Computed values

Si₂₂C₂₂O₃₃H₆₆ model of organosilicate glass (SiCOH) with a methyl-to-silicon ratio of 1, reaction Si-CH3 + NH3 → Si-NH2 + CH4 of one molecule with one Si-CH3 bond, at one 1.84 Å Si–C linkage selected for a low-energy saddle point, target Si bonded to 3 O and 1 C, leaving C to 3 H and 1 Si, with Si–C–X angles of 110°, 111° and 113° / PBE0-D3(BJ) on r2SCAN+rVV10 geometries (remark: barely checked against measurements; the glass is a bond-switching model; probably about 0.2 eV too low, to judge by coupled cluster on molecules) / barrier height ΔE‡ relative to the infinitely separated molecule and glass 2.03 eV / E_a (from the molecule's lowest state next to the bond) 2.15 eV
clean Ru(0001), reaction Ru(dmbd)(CO)3 → C9H9O3Ru* + H* (by C-H scission; Ru(dmbd)(CO)3 = tricarbonyl(2,3-dimethylbutadiene)ruthenium) at a full inhibitor layer of ethanol (bound by EtOH → C2H5O* + ½ H2; 5.7 per nm²), surface cell area 1.57 nm² / r2SCAN+rVV10 (remark: not checked against measurements; an unconfirmed saddle; the inhibitors move aside, over an unknown barrier) / ΔE‡ relative to the separated reactants 1.42 eV / energy barrier with respect to the adsorbed state 1.90 eV / ΔE_TS, inhibited minus uninhibited surface, each at its best site 5.27 eV
a-SiO₂ (4.1 OH/nm²), reaction O-[C4H12NSi]* + Ru(dmpd)2 → O-Ru(dmpd)* + [C4H12NSi]dmpd (Ru(dmpd)2 = bis(2,4-dimethylpentadienyl)ruthenium) at a full inhibitor layer of bis(dimethylamino)dimethylsilane (bound by SiMe2(NMe2)2 + H* → SiC4H12N* + C2H7N; 2.1 per nm²), surface cell area 1.45 nm² / optB88-vdW//r2SCAN+rVV10 (remark: not checked against measurements; a higher saddle may lie on the way; a spectator ligand has slipped on or left its metal; one patch of a glass that a learned potential made; the slab has a lower form) / ΔE‡ relative to the separated reactants 3.26 eV / energy barrier with respect to the adsorbed state 4.46 eV
a-Al₂O₃ (7.2 OH/nm²), reaction O-[C3H7Cl2Si]* + MoCl5 → O-MoCl4* + [C3H7Cl2Si]Cl at a full inhibitor layer of trichloro(propyl)silane (bound by Si(nPr)Cl3 + H* → SiC3H7Cl2* + HCl; 2.7 per nm²), surface cell area 1.11 nm² / optB88-vdW//r2SCAN+rVV10 (remark: not checked against measurements; one patch of a glass that a learned potential made; the slab has a lower form) / ΔE‡ relative to the separated reactants 0.64 eV / energy barrier with respect to the adsorbed state 1.71 eV / reaction energy with the products still adsorbed, referenced to the separated reactants -0.34 eV / reaction energy from the separated reactants to the separated products 0.06 eV
a-MoO₃ surface (4.1 OH nm⁻²) representing the native oxide of molybdenum, reaction O-H* + HfCl4 → O-HfCl3* + HCl at a full inhibitor layer of butanethiol (bound by BuSH + OH* → C4H9S* + H2O; 4.1 per nm²), less one molecule per cell,, surface cell area 1.46 nm² / optB88-vdW//r2SCAN+rVV10 (remark: not checked against measurements; from a constrained structure, not a true saddle; one patch of a glass that a learned potential made; the products lie above the transition state) / ΔE‡ relative to the separated reactants -0.83 eV / ΔE_TS, inhibited minus uninhibited surface, each at its best site -0.17 eV
clean W(110), reaction [C2H5S]* + HfCl4 → Cl* + [C2H5S]HfCl3* at a full inhibitor layer of diethyl sulfide (bound by Et2S → C2H5S* + C2H5*; 2.7 per nm²), surface cell area 1.48 nm² / r2SCAN+rVV10 (remark: not checked against measurements; an unconfirmed saddle) / ΔE‡ relative to the separated reactants -0.65 eV
clean Cu(111), reaction Hf(OtBu)4 → Hf(OtBu)3* + OtBu* (Hf(OtBu)4 = tetrakis(tert-butoxo)hafnium) at a full inhibitor layer of pyridine (bound by pyridine → C5H4N* + ½ H2; 4.7 per nm²), less one molecule per cell,, surface cell area 1.48 nm² / r2SCAN+rVV10 (remark: not checked against measurements; a surface atom is drawn up, over an unknown barrier; from a constrained structure, not a true saddle) / ΔE‡ relative to the separated reactants 2.70 eV / energy barrier with respect to the adsorbed state 3.67 eV / ΔE_TS, inhibited minus uninhibited surface, each at its best site 3.73 eV
hydroxylated m-ZrO₂(-111) with 4.5 bridging OH/nm², reaction [C2H5O]* + Hf(NMe2)4 → NMe2* + [C2H5O]Hf(NMe2)3 (Hf(NMe2)4 = tetrakis(dimethylamido)hafnium) at a full inhibitor layer of ethanol (bound by EtOH + OH* → C2H5O* + H2O; 4.5 per nm²), surface cell area 1.33 nm² / optB88-vdW//r2SCAN+rVV10 (remark: not checked against measurements; from a constrained structure, not a true saddle) / ΔE‡ relative to the separated reactants 0.69 eV / energy barrier with respect to the adsorbed state 1.54 eV
amorphous Zn2SiO4, reaction Si-O + H2O → Si-OH + H-O of one molecule with one Si-O bond, lowest found in a search over such bonds / r2SCAN+rVV10 (remark: barely checked against measurements; a learned potential made the glass; probably about 0.2 eV too low, to judge by coupled cluster on molecules; the search is unsure in glasses with a metal; the molecule may have easier ways to react) / barrier height ΔE‡ relative to the infinitely separated molecule and glass -0.32 eV
amorphous HfO2 with 6.7 OH per nm², reaction Ru(tmm)(CO)3 → Ru(tmm)(CO)2* + CO (Ru(tmm)(CO)3 = tricarbonyl(trimethylenemethane)ruthenium) at a full inhibitor layer of (dimethylamino)trimethylsilane (bound by SiMe3(NMe2) + H* → SiC3H9* + C2H7N; 2.5 per nm²), less one molecule per cell,, 1.19 nm² cell / HSE06-D3(BJ)//r2SCAN+rVV10 (remark: not checked against measurements; an unconfirmed saddle; one patch of a glass that a learned potential made; the top may be a constrained point on the way into the layer) / ΔE‡ relative to the separated reactants 1.07 eV / energy barrier with respect to the adsorbed state 1.98 eV / ΔE_TS, inhibited minus uninhibited surface, each at its best site 0.36 eV
Si0.5Ge0.5(100)-(2×1), with one Cl on each dimer atom, reaction Cl* + SiHCl3 → H* + SiCl4, 1.22 nm² cell / ωB97M-V//r2SCAN+rVV10 with a CCSD(T) cluster correction (remark: r2SCAN+rVV10 missed its lab check on barriers; one random arrangement of the alloy) / ΔE‡ relative to the separated reactants 1.68 eV
a-Si₃N₄ with 4.3 NH₂/nm² and 4.3 NH/nm², reaction N-H* + Ru(tmm)(CO)3 → N-Ru(CO)3(tmm·H)* (Ru(tmm)(CO)3 = tricarbonyl(trimethylenemethane)ruthenium) at a full inhibitor layer of hexafluoroacetylacetone (enol) (bound by Hhfac + NH2* → C5HO2F6* + NH3; 1.7 per nm²), less one molecule per cell,, surface cell area 1.16 nm² / optB88-vdW//r2SCAN+rVV10 (remark: not checked against measurements; its edge-sharing tetrahedra may be unusually reactive; one patch of a glass that a learned potential made; the slab has a lower form) / ΔE‡ relative to the separated reactants 0.10 eV / energy barrier with respect to the adsorbed state 1.05 eV / ΔE_TS, inhibited minus uninhibited surface, each at its best site -0.03 eV / reaction energy with the products still adsorbed, referenced to the separated reactants -0.60 eV
clean TiN (100) facet, reaction Mo(C6H6)2 → C12H11Mo* + H* (by C-H scission, on the surface's metal atoms) at a full inhibitor layer of bis(dimethylamino)dimethylsilane (bound by SiMe2(NMe2)2 → SiC4H12N* + C2H6N*; 1.1 per nm²), surface cell area 1.78 nm² / r2SCAN+rVV10 (remark: not checked against measurements; a structure isn't fully relaxed; from a constrained structure, not a true saddle) / ΔE‡ relative to the separated reactants 1.25 eV / ΔE_TS, inhibited minus uninhibited surface, each at its best site 0.92 eV
CaMgSi₂O₆ glass, reaction Si-O + H2O → Si-OH + H-O of one molecule with one Si-O bond, one representative site: d(Si–O) = 1.62 Å, attacked Si neighbors 4 O, leaving O neighbors 1 Si + 2 Ca, ∠Si–O–X = 94°, 108° from this bond / r2SCAN on r2SCAN+rVV10 geometries (remark: barely checked against measurements; a learned potential made the glass; other bonds change too; probably about 0.2 eV too low, to judge by coupled cluster on molecules; the search is unsure in glasses with a metal; the highest of 2 saddles; a higher saddle may lie on the way) / barrier height ΔE‡ relative to the infinitely separated molecule and glass 1.27 eV
NH₂/NH₃-terminated AlN(0001), with NH₂ on 3/4 and NH₃ on 1/4 of the topmost Al atoms, reaction N-H* + Hf(NO3)4 → N-Hf(NO3)3* + HNO3, surface cell area 1.00 nm² / r2SCAN+rVV10 (remark: this method missed its lab check on barriers; a higher saddle may lie on the way; the polar slab has an unscreened field) / ΔE‡ relative to the separated reactants 0.98 eV
SrTiO₃ glass, reaction Ti-O + H2O → Ti-OH + H-O of one molecule with one Ti-O bond, one typical scissile bond of 1.78 Å, first coordination shell of the attacked Ti: 4 O, of the leaving O: 1 Ti, 3 Sr at 99°, 108° and 133° from the bond / PBE0-D3(BJ) on r2SCAN+rVV10 geometries (remark: barely checked against measurements; a learned potential made the glass; other bonds change too; probably about 0.2 eV too low, to judge by coupled cluster on molecules; the search is unsure in glasses with a metal; the attacked bond doesn't fully break) / barrier height ΔE‡ relative to the infinitely separated molecule and glass 0.50 eV